Calculations on the vacancy-vacancy pair (V_Hf–V_O) in monoclinic hafnium dioxide (space group P21/c, monoclinic) (O site in a shell of 3 Hf, mean radius 2.08 Å, charge states +1 and 0 with net moments of 1 μB and 0 μB respectively) with HISS (remark: other motions may carry the capture; such barriers missed their lab check, and real ones can be far lower) yield a nonradiative electron capture barrier in the Marcus approximation, charge state +1 before capture of 1.19 eV.
With DD-r2SCAN, we obtain for Pt on Ti's site in rutile TiO2 (space group P42/mnm) (net spin 1 μB at charge +1 and 0 μB at charge 0) (remark: depends on the cell's size; the host also self-traps holes; such barriers missed their lab check, and real ones can be far lower) a Marcus barrier height for hole trapping at the defect with charge 0 of 0.00 eV.